Compound, Symmetry, System, Theory, Remark, Engineering shear strain at peak shear stress [%]
cubic VN, "Fm-3m, no. 225", "in shear on (001) along [110], other stresses relaxed", RPBE, "not checked against measurements; in r2SCAN the structure is unstable, or nearly so, even before it's strained; earlier instabilities weren't tested", 36.4
hexagonal TaSi2, "P6222, no. 180", "C40 structure, in shear on (0001) along [01-10], other stresses relaxed", RPBE, not checked against measurements, 18.5